DFT results

| Crystal | Space group | Theory | Result |
|---|---|---|---|
| Ni2Th7N5 | Cmmm | r²SCAN | shear modulus μ 68 GPa; modulus of elasticity 176 GPa |
| HfHO | P-4m2 | r²SCAN | theoretical density 10.94 g/cm³; energy relative to the most stable decomposition products 70 meV/atom; E_coh 5.94 eV/atom; Fermi-level density of states 0.14 per eV per atom |